Relaxed structures from a DFT study of randomly placed Pt atoms on Cu sites in Cu (Fm-3m); 12.0 per 100 lattice sites

They can include metastable forms, forms that only their symmetry keeps from distorting, and reference structures, such as a clean host or a free molecule. Many lattices were held, and may come from another functional. Learned potentials proposed many of the starting structures, and made any amorphous part.

A periodic cell (183 Cu and 25 Pt atoms), relaxed in PBEsol with the lattice free:
208
Lattice="3.6051 -9.0882 9.0418 3.6029 -7.2637 -10.8424 12.5994 5.4445 -0.0013" pbc="T T T"
Cu 5.38 -7.263 -9.068
Pt 7.247 -5.487 -9.021
Cu 10.793 -5.498 -9.015
Cu 12.615 -3.66 -9.009
Cu 16.189 -3.657 -9.042
Cu 8.986 -3.606 -9.023
Cu 14.396 -1.823 -8.996
Pt 5.406 -9.129 -7.328
Cu 3.55 -7.273 -7.25
Cu 14.394 -0.021 -7.251
Cu 9.022 -9.105 -7.228
Cu 7.256 -7.303 -7.217
Cu 10.811 -7.286 -7.217
Cu 9.016 -5.495 -7.169
Cu 12.631 -5.492 -7.203
Cu 16.164 -5.505 -7.236
Cu 5.38 -5.441 -7.22
Pt 10.811 -3.68 -7.162
Cu 14.395 -3.658 -7.22
Cu 7.222 -3.616 -7.18
Cu 12.642 -1.81 -7.206
Cu 3.566 -5.461 -5.452
Pt 5.415 -10.968 -5.391
Cu 9.03 -10.894 -5.433
Cu 7.265 -9.112 -5.415
Cu 10.805 -9.086 -5.439
Pt 5.389 -7.299 -5.435
Cu 9.029 -7.3 -5.422
Cu 12.598 -7.294 -5.431
Cu 16.174 -7.302 -5.424
Cu 10.819 -5.518 -5.393
Cu 14.397 -5.484 -5.424
Cu 7.233 -5.45 -5.431
Cu 12.654 -3.659 -5.398
Cu 16.137 -3.672 -5.415
Cu 5.393 -3.598 -5.444
Cu 8.987 -3.648 -5.379
Cu 7.175 -1.827 -5.421
Cu 10.855 -1.819 -5.394
Cu 14.392 -1.838 -5.426
Cu 12.605 -0.02 -5.433
Cu 10.861 -3.667 -3.659
Cu 7.207 -3.637 -3.651
Cu 5.34 -1.797 -3.65
Cu 7.17 0.005 -3.656
Cu 9.04 -12.696 -3.613
Cu 7.26 -10.921 -3.613
Cu 10.802 -10.871 -3.628
Cu 14.362 -10.837 -3.622
Cu 5.372 -9.107 -3.587
Cu 9.048 -9.08 -3.638
Cu 12.577 -9.074 -3.631
Cu 16.183 -9.037 -3.613
Cu 3.535 -7.293 -3.597
Cu 7.254 -7.272 -3.626
Cu 10.813 -7.294 -3.62
Cu 14.375 -7.294 -3.641
Cu 18.025 -7.277 -3.592
Cu 9.033 -5.505 -3.648
Cu 12.59 -5.487 -3.644
Cu 16.184 -5.479 -3.609
Pt 5.373 -5.446 -3.605
Cu 3.56 -3.605 -3.6
Cu 14.386 -3.641 -3.631
Cu 9.047 -1.844 -3.647
Cu 12.623 -1.833 -3.622
Cu 10.892 0.01 -3.64
Cu 14.369 -0.03 -3.605
Cu 12.608 1.82 -3.603
Cu 8.996 -14.527 -1.813
Pt 14.381 -12.752 -1.847
Cu 7.225 -12.67 -1.816
Cu 10.826 -12.688 -1.825
Cu 5.386 -10.912 -1.798
Cu 9.06 -10.879 -1.831
Cu 12.561 -10.853 -1.833
Cu 16.195 -10.875 -1.839
Pt 7.227 -9.08 -1.802
Cu 10.803 -9.064 -1.8
Pt 18.026 -9.063 -1.785
Cu 14.387 -9.036 -1.839
Cu 5.392 -7.282 -1.793
Cu 12.572 -7.305 -1.803
Cu 16.201 -7.26 -1.792
Cu 9.044 -7.249 -1.8
Cu 3.511 -5.469 -1.801
Cu 7.216 -5.503 -1.772
Cu 10.856 -5.517 -1.81
Pt 14.372 -5.471 -1.8
Pt 9.077 -3.719 -1.833
Cu 16.196 -3.651 -1.817
Cu 1.784 -3.646 -1.791
Cu 12.567 -3.638 -1.806
Cu 3.531 -1.801 -1.777
Pt 7.164 -1.769 -1.819
Cu 10.882 -1.826 -1.826
Cu 14.344 -1.848 -1.826
Cu 5.307 -0.008 -1.791
Cu 12.617 -0.015 -1.804
Pt 9.087 0.069 -1.845
Cu 10.893 1.835 -1.833
Cu 12.66 3.626 -1.806
Pt 5.322 -3.626 -1.723
Cu 7.205 -14.542 0.038
Pt 8.992 -12.659 0.021
Cu 7.177 -10.876 0.032
Cu 10.827 -10.851 0.01
Pt 14.4 -10.812 0.01
Cu 5.398 -9.103 0.027
Cu 9.034 -9.072 0.034
Cu 12.566 -9.042 0.016
Cu 16.218 -9.035 0.03
Pt 3.573 -7.276 0.014
Cu 7.217 -7.257 0.033
Cu 10.803 -7.272 0.021
Cu 14.39 -7.285 0.025
Cu 18.008 -7.229 0.028
Cu 9.024 -5.492 0.045
Cu 12.574 -5.468 0.044
Cu 16.21 -5.446 0.019
Cu 3.542 -3.65 0.049
Cu 14.348 -3.645 0.032
Cu 1.794 -1.833 0.026
Cu 12.592 -1.828 0.015
Cu 0.044 0.004 0.003
Cu 3.573 -0.029 0
Cu 7.187 0.027 0.04
Cu 10.866 0.022 0.034
Cu 14.352 -0.012 -0.002
Cu 5.384 1.774 -0.029
Cu 9.01 1.79 0.04
Cu 12.631 1.786 0.005
Pt 10.816 3.621 0.006
Cu 5.415 -5.468 0.052
Cu 7.215 -3.671 0.057
Cu 10.851 -3.674 0.05
Cu 5.374 -1.784 0.065
Pt 9.058 -1.817 0.105
Cu 7.195 -12.699 1.814
Cu 5.395 -10.868 1.79
Cu 9.008 -10.861 1.842
Cu 12.571 -10.904 1.829
Cu 7.206 -9.076 1.798
Cu 10.781 -9.072 1.802
Cu 14.443 -9.034 1.823
Cu 5.422 -7.271 1.816
Cu 8.993 -7.272 1.809
Cu 12.603 -7.237 1.801
Cu 16.191 -7.244 1.779
Cu 7.203 -5.46 1.809
Cu 10.801 -5.461 1.827
Cu 14.4 -5.451 1.797
Cu 3.606 -5.444 1.828
Cu 1.79 -3.704 1.769
Cu 16.193 -3.652 1.82
Cu 5.41 -3.638 1.808
Cu 12.602 -3.642 1.821
Cu 3.634 -1.84 1.784
Cu 14.366 -1.816 1.827
Cu 5.435 -0.044 1.836
Cu 12.6 -0.014 1.818
Cu 10.808 1.784 1.845
Cu 9.006 -3.672 1.859
Cu 7.186 -1.825 1.852
Cu 10.853 -1.816 1.868
Cu 9.008 0.018 1.87
Cu 7.208 -10.876 3.595
Cu 5.422 -9.078 3.568
Cu 8.971 -9.108 3.584
Pt 12.627 -9.076 3.609
Cu 7.16 -7.273 3.564
Cu 10.782 -7.269 3.572
Pt 17.993 -7.271 3.604
Cu 3.626 -7.233 3.582
Cu 14.454 -7.238 3.598
Cu 12.64 -5.452 3.574
Cu 5.421 -5.445 3.591
Cu 8.955 -5.443 3.575
Cu 16.183 -5.438 3.579
Cu 3.653 -3.674 3.588
Cu 7.19 -3.635 3.603
Cu 10.788 -3.609 3.591
Cu 14.421 -3.619 3.563
Cu 8.994 -1.82 3.611
Cu 12.613 -1.784 3.601
Cu 10.794 -0.012 3.628
Cu 14.413 -0.032 3.585
Cu 5.414 -10.91 5.44
Cu 7.125 -9.129 5.416
Pt 8.899 -7.314 5.404
Cu 5.447 -7.231 5.41
Cu 12.668 -7.231 5.388
Cu 3.682 -5.461 5.411
Cu 14.442 -5.468 5.415
Cu 7.16 -5.412 5.41
Pt 10.78 -5.447 5.397
Cu 8.955 -3.599 5.397
Pt 12.652 -3.573 5.409
Pt 16.239 -3.611 5.405
Cu 10.764 -1.79 5.413
Cu 14.447 -1.739 5.419
Cu 10.769 -7.313 7.218
Cu 3.669 -7.223 7.235
Cu 12.632 -5.482 7.204
Cu 8.925 -5.422 7.219
Cu 14.438 -3.616 7.237
Cu 5.427 -9.079 7.27
Cu 7.151 -7.267 7.261

A periodic cell (183 Cu and 25 Pt atoms), relaxed in PBEsol with the lattice free:
208
Lattice="3.6097 -7.2305 -10.8478 -10.824 3.6096 -7.2264 7.2235 10.8469 -3.6154" pbc="T T T"
Cu -1.821 3.609 -19.883
Cu 0.02 5.391 -19.863
Cu -5.384 -1.763 -18.069
Cu -3.593 -0.008 -18.069
Cu -1.862 1.806 -18.126
Cu -3.604 3.612 -18.077
Cu -0.028 3.64 -18.124
Cu -1.819 5.397 -18.056
Cu 1.779 5.41 -18.091
Cu 5.392 5.421 -18.067
Cu 0.027 7.228 -18.046
Cu -5.384 -0.009 -16.258
Cu -1.864 -0.036 -16.273
Cu -3.599 1.796 -16.266
Pt -0.086 1.807 -16.328
Cu 3.674 1.818 -16.285
Cu -1.878 3.649 -16.284
Cu 1.79 3.62 -16.304
Cu 5.435 3.607 -16.25
Cu -3.608 5.43 -16.255
Cu -0.02 5.445 -16.297
Pt 3.604 5.423 -16.267
Cu -1.791 7.217 -16.276
Cu 1.778 7.246 -16.28
Cu 0.021 9.027 -16.277
Cu -5.404 -3.622 -16.214
Cu -7.178 -1.779 -16.241
Cu -3.618 -1.797 -16.24
Cu -3.634 -3.596 -14.47
Cu -0.018 -3.628 -14.456
Cu 1.816 -1.851 -14.469
Cu -5.411 -1.809 -14.452
Cu -1.853 -1.809 -14.478
Cu -7.173 -0.004 -14.472
Cu -3.628 -0.017 -14.459
Cu -0.053 -0.018 -14.468
Cu 3.701 -0.011 -14.464
Cu -5.359 1.776 -14.467
Cu 5.444 1.806 -14.46
Cu -3.617 3.624 -14.454
Cu 7.19 3.636 -14.474
Cu 1.794 5.43 -14.461
Cu -5.354 5.462 -14.452
Cu -1.869 5.479 -14.453
Cu -3.598 7.247 -14.456
Cu -0.029 7.219 -14.488
Cu 3.622 7.267 -14.472
Cu -1.751 8.985 -14.476
Cu 1.785 9.047 -14.503
Cu -1.886 1.788 -14.435
Pt 1.874 1.815 -14.405
Cu 3.673 3.619 -14.436
Pt -0.074 3.685 -14.413
Cu 5.44 5.441 -14.443
Cu -1.824 -3.612 -12.652
Cu -3.637 -1.815 -12.667
Pt -0.022 -1.821 -12.658
Cu -8.923 -0.003 -12.67
Cu -5.42 -0.023 -12.669
Cu -1.866 -0.006 -12.668
Cu 1.834 -0.04 -12.654
Cu -7.169 1.78 -12.65
Cu -3.632 1.791 -12.661
Cu 5.445 3.597 -12.673
Cu 3.626 5.421 -12.688
Cu 7.217 5.452 -12.687
Pt 1.794 7.245 -12.661
Cu 5.405 7.277 -12.684
Cu -0.033 9.054 -12.66
Cu -0.015 -5.403 -12.636
Cu 1.804 -3.657 -12.649
Pt 3.663 -1.839 -12.642
Cu 5.465 0.001 -12.633
Cu -0.068 1.772 -12.647
Cu 3.73 1.796 -12.649
Cu 7.189 1.786 -12.645
Cu -5.359 3.619 -12.639
Cu -1.889 3.631 -12.629
Pt 8.993 3.621 -12.612
Cu 1.828 3.68 -12.636
Cu -3.624 5.453 -12.647
Cu -0.06 5.461 -12.602
Cu -5.386 7.248 -12.642
Cu -1.826 7.247 -12.643
Cu -3.571 8.998 -12.615
Cu -1.75 10.821 -12.625
Cu 1.79 -5.384 -10.858
Cu -7.212 -0.016 -10.863
Cu -3.645 -0.041 -10.893
Cu -0.027 -0.034 -10.862
Cu -8.945 1.81 -10.854
Cu -5.441 1.78 -10.887
Cu -1.849 1.787 -10.911
Pt 1.862 1.794 -10.896
Cu -7.156 3.587 -10.863
Cu -3.642 3.634 -10.872
Cu -0.041 3.608 -10.911
Cu 3.632 3.596 -10.853
Cu -5.393 5.44 -10.854
Cu -1.875 5.437 -10.871
Cu 1.843 5.398 -10.854
Cu -0.059 7.29 -10.859
Cu 3.643 7.292 -10.86
Pt 7.276 7.29 -10.851
Cu 1.793 9.098 -10.854
Cu -0.001 -3.625 -10.827
Cu 3.64 -3.64 -10.811
Cu -1.844 -1.811 -10.845
Cu 1.828 -1.83 -10.815
Cu 5.478 -1.826 -10.814
Cu 3.686 -0.018 -10.812
Cu 5.445 1.802 -10.832
Cu 7.213 3.583 -10.801
Pt 5.388 5.399 -10.846
Cu 9.076 5.437 -10.82
Cu -3.619 7.24 -10.831
Cu -5.405 9.002 -10.782
Cu -1.821 9.049 -10.823
Cu -3.579 10.83 -10.785
Cu -0.014 10.826 -10.837
Cu -1.78 12.586 -10.834
Cu 1.854 -3.604 -9.058
Cu -3.61 -1.78 -9.063
Cu 0.007 -1.786 -9.077
Cu 3.657 -1.838 -9.059
Cu -1.83 -0.067 -9.056
Cu -5.465 -0.048 -9.064
Cu 1.834 -0.044 -9.053
Cu 5.485 0.001 -9.056
Pt -0.039 1.746 -9.05
Cu -7.197 1.76 -9.063
Pt -3.646 1.779 -9.065
Cu -8.977 3.571 -9.074
Cu -5.417 3.632 -9.075
Cu -1.864 3.619 -9.074
Cu -3.639 5.423 -9.052
Pt -0.049 5.431 -9.096
Cu 3.617 9.113 -9.059
Cu 3.672 1.828 -9.037
Cu 1.854 3.61 -9.034
Cu 5.427 3.596 -9.007
Cu -7.157 5.444 -9.034
Cu 3.62 5.39 -9.004
Cu 7.26 5.376 -9.041
Cu -5.406 7.225 -9.032
Cu 5.384 7.248 -9.039
Cu -1.855 7.263 -9.047
Pt 1.853 7.288 -9.036
Cu -7.207 9.026 -9.029
Cu -3.619 9.04 -9.024
Cu -0.027 9.071 -9.03
Cu -1.803 10.833 -9.025
Cu 1.764 10.82 -9.025
Cu -0.008 12.617 -9.006
Pt -10.777 3.617 -7.259
Cu -1.869 5.395 -7.261
Cu -3.65 7.195 -7.275
Pt 7.307 7.194 -7.257
Cu -1.801 9.051 -7.271
Cu -1.815 -1.768 -7.24
Cu 1.861 -1.792 -7.243
Cu -3.63 -0.041 -7.247
Cu 0.022 -0.042 -7.218
Pt 3.666 0.007 -7.239
Cu -5.456 1.743 -7.228
Cu -1.818 1.772 -7.215
Cu 1.839 1.801 -7.204
Pt -7.21 3.602 -7.222
Cu -3.649 3.636 -7.239
Cu 3.643 3.605 -7.218
Cu -5.403 5.437 -7.227
Cu 1.853 5.419 -7.201
Cu 5.411 5.38 -7.237
Cu 3.608 7.214 -7.209
Cu 0.028 7.256 -7.228
Cu 1.817 9.072 -7.193
Pt 5.394 9.107 -7.237
Cu -0.008 10.821 -7.24
Cu 3.568 10.879 -7.177
Pt 0.007 3.608 -7.148
Cu -1.78 0.015 -5.452
Pt -1.772 7.161 -5.458
Cu 0.044 -1.751 -5.426
Cu 1.829 -0.021 -5.425
Pt -3.632 1.797 -5.411
Cu -0.012 1.761 -5.398
Cu 3.683 1.837 -5.425
Cu -5.433 3.634 -5.387
Cu -1.826 3.631 -5.39
Cu 1.869 3.632 -5.41
Cu -3.653 5.389 -5.422
Cu 0.067 5.421 -5.375
Cu 3.604 5.388 -5.407
Cu 1.838 7.231 -5.413
Cu 7.275 9.025 -5.412
Cu 3.575 9.064 -5.383
Cu 5.383 10.903 -5.404
Pt 5.394 7.192 -5.345
Cu 0.023 0.008 -3.602
Cu -1.797 1.808 -3.585
Pt 1.846 1.805 -3.618
Cu -0.004 3.598 -3.639
Cu 3.669 3.632 -3.61
Cu 1.864 5.408 -3.625
Cu 3.578 7.221 -3.566
Cu 5.388 9.035 -3.588
Cu -0.004 1.848 -1.813
Cu 1.873 3.61 -1.785

A periodic cell (183 Cu and 25 Pt atoms), relaxed in PBEsol with the lattice free:
208
Lattice="0.0102 7.2338 10.8426 -0.0044 -10.8596 7.2343 14.4675 0.0103 0.0067" pbc="T T T"
Cu 3.65 -0.014 0.013
Cu 3.643 -1.789 1.799
Pt 7.185 -1.751 1.821
Cu 0.005 -1.73 1.751
Pt 10.876 -1.738 1.803
Cu 1.821 -0.006 1.809
Cu 5.4 0.041 1.812
Cu 9.039 0.077 1.809
Cu 12.68 0.061 1.81
Pt 0.048 -3.572 3.501
Cu 5.445 -5.401 3.628
Cu 3.634 -3.594 3.605
Cu 1.871 -1.766 3.582
Cu 5.391 -1.79 3.643
Cu 12.654 -1.745 3.622
Cu 0.005 0.021 3.599
Cu 3.639 -0.006 3.62
Cu 7.234 0.049 3.644
Cu 10.849 0.059 3.648
Cu 9.049 1.815 3.632
Cu 12.651 1.822 3.635
Cu 7.197 -3.627 3.656
Cu 10.833 -3.597 3.651
Cu 9.041 -1.763 3.655
Cu 1.823 1.76 3.656
Cu 5.443 1.782 3.654
Cu 1.827 -7.28 5.436
Cu 9.02 -7.259 5.426
Cu 12.599 -7.281 5.414
Cu 7.23 -5.457 5.4
Pt 0.036 -5.419 5.433
Cu 3.633 -5.399 5.444
Cu 10.807 -5.442 5.437
Cu 1.883 -3.595 5.431
Cu 5.391 -3.604 5.391
Cu 9.061 -3.61 5.381
Cu 12.613 -3.593 5.436
Cu 3.633 -1.797 5.418
Cu 7.23 -1.755 5.379
Cu 10.846 -1.802 5.403
Cu 1.855 -0.007 5.393
Cu 5.443 0.01 5.418
Cu 9.019 0.034 5.403
Cu 12.651 0.056 5.411
Cu 3.673 1.776 5.402
Cu 7.247 1.809 5.438
Cu 14.438 1.814 5.404
Cu 10.842 1.861 5.419
Cu 1.796 3.61 5.419
Cu 5.495 3.614 5.418
Cu 9.035 3.609 5.447
Cu 12.648 3.626 5.43
Cu 5.474 -7.251 5.463
Pt 0.008 -1.764 5.464
Cu 14.444 -10.836 7.245
Cu 1.841 -9.096 7.237
Cu 5.433 -9.085 7.213
Cu 9.039 -9.055 7.226
Cu 12.603 -9.082 7.23
Cu 3.636 -7.252 7.18
Cu 7.256 -7.282 7.21
Cu 10.83 -7.279 7.214
Cu 9.051 -5.459 7.174
Cu 1.861 -5.411 7.245
Cu 5.405 -5.433 7.207
Cu 12.637 -5.42 7.227
Cu 3.638 -3.62 7.209
Pt 7.234 -3.578 7.167
Cu 10.838 -3.606 7.193
Cu 1.829 -1.792 7.247
Cu 5.439 -1.76 7.188
Cu 9.037 -1.787 7.198
Cu 3.671 0.001 7.213
Cu 7.239 0.019 7.215
Pt 10.831 0.028 7.225
Pt 1.816 1.777 7.201
Cu 5.484 1.792 7.229
Cu 9.01 1.85 7.241
Cu 12.64 1.872 7.222
Cu 7.244 3.622 7.24
Cu 10.831 3.63 7.246
Pt 3.696 3.658 7.226
Cu 14.436 3.66 7.221
Pt 14.419 -7.312 7.252
Cu 0.008 -3.616 7.277
Cu 12.642 -1.822 7.26
Cu 14.424 0.015 7.273
Cu 7.256 -9.076 9.045
Cu 9.058 -7.317 9.048
Cu 3.64 -5.379 9.033
Pt 10.843 -5.444 9.041
Cu 1.801 -3.611 9.021
Cu 9.053 -3.59 9.03
Cu 12.67 -3.633 9.018
Cu 0.013 -1.827 9.016
Pt 3.65 -1.806 9.049
Cu 7.208 -1.771 9.026
Cu 10.832 -1.833 9.013
Cu 5.469 0.034 9.036
Cu 8.995 0.037 9.029
Cu 7.23 1.823 9.029
Cu 9.024 3.625 9.037
Cu 7.245 5.427 9.04
Cu 14.449 5.422 9.039
Cu 3.615 -9.133 9.058
Cu 10.842 -9.057 9.052
Cu 14.454 -9.099 9.097
Pt 1.862 -7.296 9.068
Pt 5.389 -7.298 9.055
Cu 12.634 -7.286 9.087
Pt 7.284 -5.446 9.078
Cu 14.445 -5.413 9.058
Cu 5.442 -3.62 9.062
Cu 1.815 -0.006 9.082
Cu 12.631 0.018 9.052
Cu 3.674 1.808 9.068
Cu 10.828 1.857 9.056
Pt 14.426 1.854 9.105
Cu 5.477 3.628 9.06
Cu 1.833 3.668 9.068
Cu 12.62 3.667 9.056
Cu 3.679 5.441 9.057
Cu 10.832 5.409 9.056
Cu 1.798 -1.859 10.844
Pt 12.642 -1.829 10.846
Cu 3.685 0.029 10.844
Cu 7.202 0.035 10.843
Cu 10.821 0.035 10.831
Cu 14.452 -0.013 10.838
Cu 5.445 1.822 10.844
Cu 9.016 1.785 10.812
Cu 1.867 1.858 10.841
Cu 3.664 3.636 10.84
Cu 7.215 3.603 10.819
Cu 10.844 3.62 10.809
Cu 5.43 5.439 10.821
Cu 9.032 5.455 10.805
Cu 12.678 5.465 10.812
Cu 3.647 -7.262 10.935
Cu 7.262 -7.283 10.9
Cu 10.842 -7.269 10.882
Cu 14.435 -7.253 10.891
Cu 9.049 -5.457 10.919
Pt 1.822 -5.381 10.909
Cu 5.431 -5.423 10.901
Cu 12.66 -5.445 10.88
Cu 10.83 -3.656 10.894
Cu 3.679 -3.608 10.894
Cu 7.213 -3.627 10.9
Cu 14.455 -3.626 10.859
Cu 5.476 -1.804 10.88
Pt 9.009 -1.796 10.861
Cu 12.6 1.824 10.872
Cu 0.012 3.681 10.872
Cu 1.84 5.423 10.862
Cu 3.676 -1.845 12.646
Pt 1.809 -0.016 12.604
Cu 5.468 -0.001 12.643
Cu 12.641 -0.022 12.639
Cu 3.67 1.841 12.628
Cu 10.821 1.752 12.614
Cu 14.472 1.817 12.567
Cu 1.891 3.649 12.599
Cu 12.658 3.635 12.593
Cu 10.838 -5.478 12.663
Cu 3.682 -5.379 12.678
Cu 7.243 -5.445 12.676
Cu 14.429 -5.427 12.688
Cu 8.999 -3.651 12.674
Cu 12.663 -3.656 12.669
Cu 1.82 -3.588 12.706
Cu 5.467 -3.616 12.681
Cu 7.213 -1.805 12.698
Cu 10.822 -1.783 12.683
Cu 14.46 -1.844 12.68
Cu 8.998 0.023 12.683
Cu 7.19 1.776 12.667
Pt 9.031 3.545 12.659
Cu 5.41 3.611 12.656
Cu 1.788 -5.434 14.427
Cu 1.871 1.827 14.432
Pt 12.601 1.772 14.413
Cu 9.005 -5.461 14.475
Cu 12.658 -5.457 14.473
Cu 5.496 -5.393 14.471
Cu 3.672 -3.621 14.451
Cu 7.249 -3.626 14.481
Pt 10.829 -3.629 14.473
Cu 14.435 -3.633 14.452
Cu 1.804 -1.831 14.454
Cu 5.483 -1.848 14.477
Cu 8.998 -1.794 14.47
Cu 12.657 -1.807 14.456
Pt 3.69 -0.011 14.506
Cu 7.228 -0.01 14.482
Cu 10.794 -0.042 14.472
Cu 14.463 -0.046 14.452
Cu 9.028 1.761 14.494
Cu 14.43 -1.837 16.233
Pt 1.819 -3.643 16.257
Cu 5.461 -3.626 16.271
Cu 9.007 -3.622 16.288
Cu 12.666 -3.627 16.28
Cu 3.675 -1.846 16.29
Cu 7.244 -1.82 16.273
Cu 10.829 -1.805 16.285
Cu 10.842 -3.586 18.044
Cu 7.236 -3.592 18.052
